DFT results

| Compound | Symmetry | Method | Result |
|---|---|---|---|
| Sn2P2Se6 | P21/c | hybrid DFT (HSE06) | complexity factor of the holes in HSE06 3.1; hole mass in HSE06, in the lightest direction 0.47 mₑ; hole mass in HSE06, in the heaviest direction 2.68 mₑ; least vertical distance from the holes' band to the next, near its edge, in HSE06 0.06 eV; assured complexity factor of the holes in HSE06 3.1; assured density-of-states mass of the holes in HSE06 1.57 mₑ |
| Nb36Ga17C18As | P-6m2 | DFT (r2SCAN) | shear modulus 109 GPa; Young's modulus 274 GPa |